PBEsol + Boltzmann transport with electron-phonon scattering gives Ta (Im-3m) a phonon-limited electrical resistivity at 295 K of 12.1 micro-ohm cm and an electron mean free path λ at 295 K, from the ρλ product and the phonon-limited resistivity of 3.39 nm.

harmonic transition-state theory on RPBE//rev-vdW-DF2 predicts that the reaction Al(acac)(CH3)* → Al(acac)* + CH3* on Al/Co-terminated CoAl(110) (acac: acetylacetonate) (remark: the program warned about an electronic state) has a log10(k1/s⁻¹), forward step, T = 200 °C of 13.0, a log10(k1/s⁻¹), forward step, T = 300 °C of 13.1 and a log10(k1/s⁻¹), forward step, T = 400 °C of 13.1.